| Formula | Space group | Case | Functional | Result |
|---|---|---|---|---|
| BaLaY3Si3O13 | P21 | (20-1) surface | r²SCAN | ionisation energy 5.25 eV |
| CrLa<sub>3</sub>S<sub>6</sub> | Pnnm | - | HSE | calculated min. direct gap 1.18 eV |